First-principles data

Task: estimate the HSE06-D3//r²SCAN+rVV10 result for XeF2 on the 2×1 Si(100) surface, each dimer half NH2- and half H-terminated, with the NH2 ends all on one side of the row (undissociated, 0.85 molecules/nm²) (remark: not checked against measurements; at best metastable, as a reacted form is lower in r2SCAN+rVV10).
Answer: energy of adsorption, negative when adsorption is favorable -0.34 eV

Q: What does HSE06 ΔSCF on r²SCAN+rVV10 geometries give for a Si atom (in C3H9Si; bonded to 3 C, and to O of the surface) of the adsorbed product of the step O-H* + SiMe3(NMe2) → O-SiMe3* + HNMe2 on hydroxyl-covered α-Al2O3(0001) bearing 5.1 bridging and 5.1 terminal OH per nm² (surface concentration Γ = 0.73 nm⁻²) (remark: not checked against measurements; the product may have lower forms)?
A: The E_B(Si 2p3/2) − E_B(Si 2p3/2, Si bonded to N and 3 C in SiMe3(NMe2) gas) is -0.12 eV.

Task: estimate the r²SCAN on HSE06 geometries result for the silicon-magnesium pair (SiC–MgSi) in 4H-SiC (4H, charge -1, S = 1/2, quasi-cubic C and Si sites, approx. C_3v symmetry).
Answer: sum of C atomic spin populations 0.34 electrons, sum of Mg atomic spin populations 0.08 electrons and sum of Si atomic spin populations 0.58 electrons

Q: What does rev-vdW-DF2 give for Al(CH3)2Cl(ads) → Al(CH3)Cl(ads) + CH3(ads) on Rh(100) (remark: it probably has a faster way to split; the saddle is mainly another motion than the bond's breaking)?
A: The TS Al···C distance (bond cleavage) is 2.39 Å, the rigid-slab imaginary frequency at the first-order saddle point, given as a positive number is 50 1/cm, the net adsorbate charge at the transition state from Bader analysis is 0.57 e and the ZPE correction to the forward barrier is 0.00 eV.

Task: estimate the r2SCAN result for the recoil ejection of S from the surface of initially bare Cu(110), then modified (added S: 1.4 per nm²) (kick along the outward normal to the S atom, which has 5 S-Cu bonds to the surface and is outermost, 0.72 nm² cell at 0 K) (remark: this method missed its lab check on differences between elements' cohesive energies).
Answer: energy cost of removing a neutral sulfur atom with all atomic positions fixed 5.23 eV

Task: estimate the ωB97M-V//r²SCAN+rVV10 result for the reaction Zr(NH3)2* + 4 F* → Zr vacancy + ZrF4(NH3)2(g) at a top Zr atom (originally bonded to 6 F; already out on the surface, 6.4 Å from its lattice site) on ZrO2(-111) (monoclinic, fluorinated surface, 18.0 F/nm²) (rebuilt surface structure, A_cell = 1.33 nm²) (remark: not checked against measurements; the last uptake includes an O atom's return to its site; the surface has many rebuilt forms, and lower ones may exist; the surface is metastable, as it has a lower form).
Answer: desorption energy (E_des) of the etch product 3.65 eV

Q: What does r²SCAN+rVV10 give for a Cl atom (bonded to Ta, and to Hf of the surface) of intact adsorbed TaCl5 on fluorinated (-111) face of monoclinic-phase HfO2 carrying 18.3 fluorine atoms per square nanometer (surface concentration Γ = 0.76 nm⁻²) (remark: the surface is metastable, as it has a lower form; partly dissociated, with a bond stretched by over 18%; a bond of the surface opens)?
A: The Cl–Ta bond length is 2.74 Å, the Cl(adsorbate)-Hf(surface) bond distance is 2.46 Å and the z − z(top heavy atom of the adsorbate-free surface) is 1.4 Å.

Task: estimate the r²SCAN+rVV10//rev-vdW-DF2 result for Ti(CH3)Cl3 on Si-terminated C54 TiSi2(111) with 5.9 preadsorbed I atoms per nm² (simulation cell of 1.36 nm² in the surface plane) (remark: the same calculation in rev-vdW-DF2 missed its lab check on clean surfaces; an adsorbed state may be short-lived; the layer has a lower arrangement that the search missed; it binds differently on the clean surface).
Answer: adsorption energy relative to that on the clean surface (positive = destabilized) 0.63 eV

Q: What does LAK on r²SCAN geometries give for an O atom (bonded to 4 In; 3.69 Å from the defect) at an O vacancy holding one H (charge +1; as H on metal; the missing O was bonded to 2 In and 1 Ga; nearest metals Ga at 1.9 Å, In at 2.1 Å, In at 2.7 Å, In at 3.3 Å and In at 3.5 Å) in amorphous indium gallium oxide with an atomic In:Ga ratio of 2:1 (remark: such values missed their lab check; a learned potential made the glass; the sign means little, as η is near 1)?
A: The oxygen-17 quadrupolar coupling C_Q is -1.76 MHz.

Task: estimate the HSE06 result for the vacancy-tin pair (VO–SnGa) in monoclinic Ga2O3 (on the 6-fold O-coordinated Ga site (mean Ga–O 2.00 Å) and the 4-fold Ga-coordinated O site (mean O–Ga 2.01 Å), magnetic moment 1 μB in the +2 charge state and 0 μB in the +1 state, metastable configuration for charges +2 and +1) (remark: one charge is never the lowest (negative U); the pair isn't bound at some charges; the host also self-traps holes; such barriers missed their lab check, and real ones can be far lower).
Answer: ΔE_b for hole capture, q = +1 (classical, from potential energy curves along the configuration coordinate) 0.31 eV and Marcus barrier for hole capture in charge state +1 0.32 eV

Q: What does HSE06 give for the tin-phosphorus pair (SnSi–PSi) in alpha-quartz SiO2 in P3_221 (spin state with total moment 1 μB for defect charge 0 and 0 μB for defect charge -1, metastable form of the defect at charge 0)?
A: The (0/-1) thermodynamic transition level above the valence band edge is 5.06 eV and the (0/-1) thermodynamic transition level below the conduction band edge is 2.76 eV.

Q: What does r2SCAN give for a Zn atom (bonded to 4 O at 1.90 to 2.15 Å) in non-crystalline In–Ga–Zn oxide with [In]:[Ga]:[Zn] = 1:3:6 (no defects, quench #5) (remark: such values missed their lab check; a learned potential made the glass)?
A: The ⁶⁷Zn C_Q is 26.5 MHz and the asymmetry parameter η of the electric field gradient tensor is 0.53.

Q: What does harmonic transition-state theory on RPBE//rev-vdW-DF2 give for the decomposition of chemisorbed or physisorbed CCHCHCHCHC to surface-bound CCHCHCCHC and H on Al/Ru-terminated RuAl(110)?
A: The log₁₀ of the forward rate constant k_f (s⁻¹) at 200 °C is 5.6, the log₁₀ of the forward rate constant k_f (s⁻¹) at 300 °C is 7.0, the log₁₀ of the forward rate constant k_f (s⁻¹) at 400 °C is 7.9 and the log10 of the backward rate constant in site⁻¹ s⁻¹ at 300 °C and unit coverages is 7.8.

Task: estimate the rev-vdW-DF2 result for CH3 adsorbed on Al/Co-terminated CoAl(110) precovered with 7.7 Al(CH3) per nm² (0.91 nm² cell).
Answer: smallest bond length between C of the adsorbate and Co of the surface 2.02 Å, smallest bond length between H of the adsorbate and Co of the surface 1.67 Å and longest C–H bond in the adsorbed species 1.21 Å

Q: What does RPBE on rescaled r²SCAN geometries give for interstitial O in NiSi2 in Fm-3m (under 1 bar each of H2O and H2, if no compound forms) (remark: not checked against measurements)?
A: The log₁₀ solubility of O (O/host atomic ratio) at 100 °C is -22.4, the log₁₀ solubility of O (O/host atomic ratio) at 400 °C is -13.1 and the log₁₀ solubility of O (O/host atomic ratio) at 800 °C is -8.6.

Q: What does PBEsol give for the band of the C-H stretch of CH3 bonded to N (the 4th highest in wavenumber of 6 such; 2 modes per cell) at the reacting site after the step Hf(NMe2)4 → Hf(NMe2)3* + NMe2* on bare AlN(10-10) (0.9 nm² cell) (remark: not checked against measurements; the product may have lower forms; rough, from few k-points)?
A: The in-plane IR intensity per cell (x + y) is 24 km/mol.

Q: What does HSE06 ΔSCF give for a C atom (bonded to 1 C at 1.65 Å and 3 Si at 1.88 to 1.95 Å; 1.2 Å from the defect's centre; 1.3 Å into the 4H-SiC from the interface at the Si face (0001) of 4H-SiC) at a regular C-C bond with added 2 H (charge +2; 0.1 Å into the 4H-SiC from the interface at the Si face (0001) of 4H-SiC) in a stack of SiO2 on the polar faces of 4H-SiC (model 4) (remark: atoms' shifts narrowly missed their lab check; one small model of the interface; a bond of the stack has broken; the named bond stays whole, and another breaks)?
A: The C 1s XPS chemical shift from the mean binding energy in the defect-free 4H-SiC interior is 1.86 eV.

Q: What does r²SCAN ΔSCF on HSE06 geometries give for a Hf atom (bonded to 8 O at 2.06 to 2.54 Å; 2.7 Å from the defect's centre; 3.0 Å into the amorphous HfO2 from the interface) at interstitial H (charge +1; 1.9 Å into the amorphous HfO2 from the interface) in a stack of a-HfO2/a-Al2O3 stack (remark: atoms' shifts narrowly missed their lab check; one small model of the interface; includes a wider rearrangement of the stack; the frozen core made Hf's shifts 21% too large in test molecules)?
A: The ΔBE (Hf 4f, same atom, with defect minus without) is 0.44 eV.

Task: estimate the BEEF-vdW on rev-vdW-DF2 geometries result for an ordered monolayer of the phosphonic acid C11H25O3P (R-PO(OH)2 → RPO3H* + ½ H2, R = undecyl) on pristine (110) facet of Mo (remark: not checked against measurements; a small difference, which magnifies errors).
Answer: energy change per molecule added on taking the packing density from 3.58 to 4.09 per nm² (negative if energy is released) -3.5 eV

Task: estimate the r²SCAN+rVV10 result for the etch step (*C)2(*CH)CH + CF3(g) → (*C)2(*CH)C• + CHF3(g) (CF3• taking H) on diamond(100)-(2×1), with one H on each dimer atom (periodic slab with a lateral area of 1.01 nm²).
Answer: C-H distance at the transition state (a bond that the reaction forms) 1.42 Å, scissile C–H bond length in the transition structure 1.30 Å and lower bound on the imaginary frequency of the transition state 1319 1/cm

Task: estimate the ωB97M-V/C-PCM//B3LYP-D4 result for the aqueous cleavage of the Hf-O bond of Hf(OH)3-OSi(OH)3 (a cluster model of a silicate of Hf) by HF (3 further explicit waters, etchant at 1 mol/L, a path on which the metal first binds the new group) (remark: this method missed its lab check; includes the metal's uptake of water; the metal may hold too few waters; forms with a further bridge, which can be much lower, were left out).
Answer: Gibbs free energy of the first transition state (Hf-F bond formation) relative to the separated reactants at 25 °C -43.3 kJ/mol and ΔG(TS3, Hf–O cleavage) vs. separated reactants at 25 °C -59.4 kJ/mol

Task: estimate the ωB97X-D3(BJ) result for a ligand-exchange intermediate for RhCl3(g) + GeH4(g) → RhHCl2(g) + GeH3Cl(g) (spin singlet, Rh-Cl retained and Rh-H formed, other reacting bonds absent).
Answer: interatomic distance R(Rh-Cl) for the bond cleaved during the reaction 2.27 Å, Mayer bond order of the reaction's scissile Rh–Cl bond 0.84, interatomic distance R(Ge-H) for the bond cleaved during the reaction 2.13 Å, Mayer bond order of the reaction's scissile Ge–H bond 0.09, d(Rh–H) for the bond formed by the reaction 1.50 Å and Rh–H Mayer BO (bond made in the reaction) 0.80

Q: What does HSE06 give for the magnesium-carbon pair (MgB–CB) in h-BN in P6_3/mmc (at the measured lattice, charge +1, spin 1/2, about C1 symmetry, nucleus: C with 3 N at 1.31 to 1.40 Å, part of the defect, 4.02 Å from the atom with the most spin)?
A: The smallest-magnitude principal component of the carbon-13 HFC tensor is 0.03 MHz, the principal ¹³C hyperfine coupling constant of intermediate magnitude is 0.89 MHz, the largest-magnitude principal value of the ¹³C hyperfine tensor is -0.97 MHz and the core contribution to A_iso(¹³C) is 0.05 MHz.

Task: estimate the PBEsol on r²SCAN geometries result for Nb_i in amorphous TaB2 (starting positions at the largest voids, after relaxation, mean over sites) (remark: the same calculation in r2SCAN missed its lab check; a learned potential made the glass; other atoms move most in some hops; single hops understate the barrier to diffusion).
Answer: minimum single-hop barrier 3.25 eV and solution energy at the saddle point of the lowest-barrier hop, relative to bulk Nb 2.75 eV

Task: estimate the CCSD(T)//ωB97X-D3(BJ) result for the gas-phase dissociation ScCl2(NHtBu) → ScCl(NHtBu) + Cl (remark: not checked against measurements).
Answer: bond strength (BDE, 0 K) 5.43 eV

Task: estimate the optB88-vdW//rev-vdW-DF2 result for acetylacetonate adsorbed on Ir(100) (1.86 nm² cell, acac: acetylacetonate) (remark: not checked against measurements; at best metastable in rev-vdW-DF2; lies above a mixture of thinner and denser layers in rev-vdW-DF2).
Answer: integral formation energy per adsorbate at 3.8 nm⁻² coverage, vs. CH4(g), H2O(g) and H2(g) 4.36 eV

Task: estimate the PBE0-D3(BJ)/SMD//B3LYP-D4 with no outer waters result for the aqueous conversion of [Bi(C2H7NO)(OH)(H2O)3]²⁺ (pentagonal pyramidal, singlet, ligand bound by 1 alcohol OH and 1 amine N, protonated at coordinated alcohol O) to [Bi(C2H6NO)(H2O)5]²⁺ (pentagonal bipyramidal, singlet, ligand bound by 1 alcohol O and 1 amine N) (balanced by liquid water; ligand, in any protonation state: ethanolamine) (remark: not checked against measurements).
Answer: standard Gibbs energy change at 25 °C 7.2 kJ/mol

Task: estimate the binary-encounter-Bethe (BEB) theory on Hartree-Fock orbitals with an ωB97M-V threshold result for gaseous SiCl2(OSiH3) (name: dichloro(siloxo)silicon) (remark: this method missed its lab check).
Answer: total electron-impact ionization cross section at the peak 13.7 Å²

Q: What does HSE06 give for technetium on the silicon site (TcSi) in zinc-blende Si0.5Ge0.5 (ordered alloy, ground-state structure in each charge state) (remark: not checked against measurements)?
A: The V_rel (q = -1, E_F = VBM) is 1.9 Å3, the ΔV_rel (q = -1, E_F = E_C) is 4.7 Å3, the change in formation energy per unit tensile biaxial strain in the (001) plane for charge state -1 with the Fermi level at the valence band maximum is -13 meV/% and the formation energy change per unit tensile strain under [110] uniaxial stress, q = -1, E_F at the valence band maximum is -6 meV/%.

Q: What does r2SCAN give for V on Cu's site in amorphous Cu50Ta50 (mean over sites) (remark: a learned potential made the glass)?
A: The net atomic charge of V from Bader analysis is 0.43 e, the Bader atomic volume of V is 11.3 Å3, the μ(V) is 0.8 μ_B and the NN distance around V is 2.47 Å.

Q: What does r²SCAN+rVV10 give for a shorted capacitor of wurtzite Al0.67Sc0.33N (0001) between Ti-ended TiN(111) electrodes (8 cation planes thick, ordered alloy with zigzag chains of the rarer cation, rock-salt TiN strained to fit the film, single domain, with 1/3 O added for each outermost cation at its top interface, polarized away from the top interface, planes counted from the interface that the polarization points away from) (remark: not checked against measurements; the electrode is strained by up to 5.6%; an interface reacted)?
A: The polar cation–anion off-centring along the film normal in cation layer 1 is 1.01 Å, the polar cation–anion off-centring along the film normal in cation layer 2 is 0.58 Å, the polar cation–anion off-centring along the film normal in cation layer 3 is 0.55 Å, the polar cation–anion off-centring along the film normal in cation layer 4 is 0.57 Å, the polar cation–anion off-centring along the film normal in cation layer 5 is 0.57 Å and the polar cation–anion off-centring along the film normal in cation layer 6 is 0.56 Å.

Q: What does B3LYP-D4/C-PCM give for the second transition state in the aqueous cleavage of the Si-N bond of Si(OH)3-NHSi(OH)3 (a cluster model of silicon nitride) by two HF (3 further explicit waters, etchant at 1 mol/L, its parts already together, associative path; at this point: Si-N breaks)?
A: The length of the Si–N bond to the leaving group is 2.308 Å and the imaginary-mode frequency ν_i (magnitude) is 128 1/cm.